First-principles data

1. Co2ZrSi2 in I4/mmm, No. 139, Sc substituting for Co, 1 in 10: hybrid DFT (HSE06) density of states N(E) averaged over approximately EF ± 0.4 eV 0.323 states/eV per atom
2. ordered HfSnS2.5Te1.5 in Cm, No. 8, neutral Te vacancy (4-fold site), 36-atom cell: DFT (LDA) density of states N(E) averaged over approximately EF ± 0.4 eV 0.219 states/eV per atom